Calculated properties

Compound  System  Theory  Remark  Result
amorphous SiO2 surface with 4.1 OH groups per nm²  band of the antisymmetric Si-C stretch of CH3 bonded to Si (mixed with the rock of CH3 bonded to Si; skeletal bend at Si bonded to two C, N and O; one mode per cell) at the reacting site after the step O-H* + SiMe3(NEt2) → O-SiMe2(NEt2)* + CH4, supercell cross-section 1.5 nm²  PBEsol  one small patch, and a learned potential made the glass; the product may have lower forms  mean length of the bonds involved in the stretch 1.859 Å
NH2/H-terminated Si(100)-(2×1) (one of each per dimer, all NH2 on the same side of the dimer row)  band of the N-C stretch of CH2 bonded to C and N (mixed with the C-C stretch of CH3 bonded to C; wag of NH2 bonded to Hf and Si; the lower in wavenumber of 2 such; one mode per cell) at the reacting site after the step N-H* + Hf(NEtMe)4 → N-Hf(NEtMe)3* + HNEtMe, supercell cross-section 1.2 nm²  r2SCAN+rVV10  the product may have lower forms  mean length of the bonds involved in the stretch 1.456 Å; Cartesian interatomic force constant along the bond 18.5 eV/Å²; assigned motion's contribution to the vibrational band 23 %
OH-terminated α-Al2O3(0001) with 15.3 bridging OH nm⁻²  band of the C-C stretch of CH2 bonded to C and Si (mixed with the C-C stretch of CH3 bonded to C; rock of CH3 bonded to C; the lower in wavenumber of 2 such; one mode per cell) at the reacting site after the step O-H* + Si(nPr)Cl3 → O-Si(nPr)Cl2* + HCl, supercell cross-section 1.4 nm²  rev-vdW-DF2  the product may have lower forms  mean length of the bonds involved in the stretch 1.537 Å
amorphous InGaZnO4 with 6.9 OH per nm²  band of the symmetric C-H stretch of CH3 bonded to C (one mode per cell) at the reacting site before the step O-H* + O-ZnEt* → (O)2Zn* + C2H6 (earlier: ZnEt2 binds at O-H and loses Et as C2H6), 1.2 nm² cell  r2SCAN+rVV10  one small patch, and a learned potential made the glass  mean length of the bonds involved in the stretch 1.096 Å; Cartesian interatomic force constant along the bond 29.0 eV/Å²
β-Si3N4(0001) (NH2: 6.0 nm⁻², NH: 6.0 nm⁻²)  band of the antisymmetric N-H stretch of NH2 bonded to Hf (2 modes per cell) at the reacting site after the step N-Hf(NH2)(NMe2)2* + NH3 → N-Hf(NH2)2(NMe2)* + HNMe2 (earlier: Hf(NMe2)4 binds at N-H and loses NMe2 as HNMe2, then NH3 replaces the grafted group's NMe2 with NH2, releasing HNMe2), supercell cross-section 1.5 nm²  rev-vdW-DF2  the product may have lower forms  mean length of the bonds involved in the stretch 1.022 Å